First-principles data

H<sub>2</sub>NbBiO<sub>6</sub> [R-3, #148] by DFT-PBEsol → density 6.992 g/cm³, mean distance to the nearest neighbour 1.557 Å, lattice constant a 4.736 Å, lattice constant c 14.67 Å, mean distance from the H site to its 3 nearest neighbours 1.431 Å
Heusler Rh2MnSn [Fm-3m] by DFT-PBEsol → density 10.55 g/cm³, mean distance to the nearest neighbour 2.687 Å, lattice constant a 6.205 Å, mean distance from the Rh site to its 8 nearest neighbours 2.687 Å; vs measured: a = 6.252 Å (L21, 298 K)
TaNbBi2 [Imm2] by DFT-PBE → density 12.37 g/cm³, mean distance to the nearest neighbour 2.884 Å, lattice constant a 3.814 Å, lattice constant b 3.874 Å, lattice constant c 12.57 Å, mean distance from the Bi site to its 6 nearest neighbours 2.890 Å
ordered Sn<sub>0.25</sub>Si<sub>0.75</sub> [Cm, #8] by DFT-PBEsol → density 3.639 g/cm³, mean distance to the nearest neighbour 2.420 Å, lattice constant a 21.11 Å, lattice constant b 3.962 Å, lattice constant c 7.044 Å, β of the conventional cell 109.4 °
ordered Sc<sub>0.5</sub>In<sub>0.5</sub>N [C2/m, #12] by DFT-PBE → density 6.342 g/cm³, mean distance to the nearest neighbour 2.271 Å, lattice constant a 14.26 Å, lattice constant b 3.282 Å, lattice constant c 6.484 Å, β of the conventional cell 103.5 °
luzonite-type In<sub>0.75</sub>Ga<sub>0.25</sub>As [P-43m, #215], -1.5% equibiaxial strain in (001) by DFT-PBEsol → density 5.610 g/cm³, mean distance to the nearest neighbour 2.528 Å, shortest distance from Ga to its first shell of neighbours 2.474 Å, longest distance from Ga to its first shell of neighbours 2.474 Å, strain normal to the (001) plane 1.638 %
In2Ga [P-62m] by DFT-r2SCAN → density 6.952 g/cm³, mean distance to the nearest neighbour 3.028 Å, lattice constant a 8.380 Å, lattice constant c 3.527 Å, mean distance from the In site to its first shell of neighbours 3.289 Å
Y<sub>2</sub>ScLaO<sub>6</sub> [P3m1, #156] by DFT-PBE → density 5.492 g/cm³, mean distance to the nearest neighbour 2.267 Å, lattice constant a 3.691 Å, lattice constant c 11.73 Å, mean distance from the Sc site to its 4 nearest neighbours 2.157 Å
Hf2CrN3 [C2/m], Immm order by DFT-PBEsol → density 11.84 g/cm³, mean distance to the nearest neighbour 2.152 Å
HgCd3S3Se [P3m1] by DFT-PBEsol → density 5.730 g/cm³, mean distance to the nearest neighbour 2.546 Å, lattice constant a 4.183 Å, lattice constant c 13.64 Å, mean distance from the Cd site to its 4 nearest neighbours 2.563 Å
CdFeO2 [Pmmm] by DFT-PBE → density 6.898 g/cm³, mean distance to the nearest neighbour 2.292 Å, lattice constant a 3.165 Å, lattice constant b 3.316 Å, lattice constant c 4.593 Å, mean distance from the Fe site to its 6 nearest neighbours 2.294 Å
ordered Ge<sub>0.5</sub>Si<sub>0.5</sub>O<sub>2</sub> [C2, #5], C2 ordering, 12% unlike pairs by DFT-PBE (remark: doubtful: the cells may differ in a second way, such as a distortion that only some of them made, so their differences needn't come from the stated change) → density 2.793 g/cm³, mean distance to the nearest neighbour 1.686 Å
AlNb [C2/m, #12] by DFT-PBEsol → density 5.989 g/cm³, mean distance to the nearest neighbour 2.776 Å, lattice constant a 10.69 Å, lattice constant b 2.794 Å, lattice constant c 5.024 Å, β of the conventional cell 117.6 °
NiTa2P3F3 [Cm] by PBE+D3(BJ) → density 6.566 g/cm³, mean distance to the nearest neighbour 2.152 Å, lattice constant a 13.51 Å, lattice constant b 2.719 Å, lattice constant c 8.717 Å, β of the conventional cell 115.7 °
CoFeB<sub>2</sub> [Pmn2<sub>1</sub>, #31] by DFT-PBE → density 7.200 g/cm³, mean distance to the nearest neighbour 1.959 Å
Ge2As2STe4 [Cm] by DFT-r2SCAN → density 5.510 g/cm³, mean distance to the nearest neighbour 2.614 Å, lattice constant a 12.94 Å, lattice constant b 5.711 Å, lattice constant c 9.295 Å, β of the conventional cell 132.7 °
CuAl2-type CrSb2 [I4/mcm], spins alternating (100) planes by DFT-PBE → density 8.110 g/cm³, mean distance to the nearest neighbour 2.834 Å; vs measured: CrSb2 (loellingite, Pnnm): density 7.24 g/cm³
NbSTe [P3m1, #156] by PBE+D3(BJ) → density 6.402 g/cm³, mean distance to the nearest neighbour 2.601 Å, lattice constant a 3.441 Å, lattice constant c 25.56 Å, mean distance from the Nb site to its 6 nearest neighbours 2.632 Å
magnesium silicon diphosphide [Pna2<sub>1</sub>, #33] by DFT-PBEsol → density 2.278 g/cm³, mean distance to the nearest neighbour 2.311 Å, lattice constant a 6.548 Å, lattice constant b 8.051 Å, lattice constant c 6.324 Å, mean distance from the P site to its 4 nearest neighbours 2.394 Å; vs measured: MgSiP2 (chalcopyrite, I-42d): density 2.29 g/cm³ (from lattice constants)
GeZn<sub>2</sub>O<sub>3</sub> [P3m1, #156] by DFT-PBEsol → density 5.318 g/cm³, mean distance to the nearest neighbour 1.990 Å, lattice constant a 3.248 Å, lattice constant c 17.19 Å, mean distance from the Ge site to its 4 nearest neighbours 2.217 Å
lanthanum sesquioxide [P-4m2, #115] by DFT-PBEsol → density 5.961 g/cm³, mean distance to the nearest neighbour 2.394 Å, lattice constant a 3.952 Å, lattice constant c 5.811 Å, mean distance from the La site to its 6 nearest neighbours 2.422 Å; vs measured: La2O3 (hexagonal, P-3m1): density 6.51 g/cm³ (X-ray)
zinc-blende GaSb [F-43m], at 2 GPa by DFT-PBEsol → density 5.777 g/cm³, mean distance to the nearest neighbour 2.615 Å, shortest distance from Ga to another atom 2.615 Å; vs measured: GaSb (zincblende, F-43m) at ambient pressure: density 5.61 g/cm³ (298 K)
Nb2WMoTe8 [Pmm2] by rev-vdW-DF2 → density 7.975 g/cm³, mean distance to the nearest neighbour 2.747 Å, lattice constant a 3.609 Å, lattice constant b 13.75 Å, lattice constant c 6.236 Å, mean distance from the Te site to its 3 nearest neighbours 2.769 Å
MoZrO<sub>5</sub> [I4mm, #107] by DFT-r2SCAN → density 3.264 g/cm³, mean distance to the nearest neighbour 1.862 Å, lattice constant a 5.295 Å, lattice constant c 9.696 Å, mean distance from the Zr site to its 5 nearest neighbours 2.028 Å